DFT results

Within DFT-PBEsol, the calcium bismuth zirconium oxide CaBi2ZrO6 (R3, rhombohedral) is found to have an electron effective mass of 1.08 electron masses.

ordered AlP0.5As0.5 (Pmn2_1, orthorhombic) (uniaxial strain ε = -2.4% along [010]) was studied in DFT-HSE06, where its electron effective mass equals 0.32 electron masses.